CuAlSSe (Cc, monoclinic) was studied in GGA-PBEsol, where its static permittivity equals 9.5.